First-principles data

1. α-In2Se3-structured In2S3 bilayer, face to face through the fourfold sides, AcBbA BcCaB → AcBbA CaAbC sliding, +4% in-plane biaxial strain, sites labeled bottom to top, uppercase for anions and lowercase for cations: optB86b-vdW (remark: the same calculation in r2SCAN+rVV10 missed its lab check) width of a shear domain wall (Frenkel-Kontorova model) 2.81 nm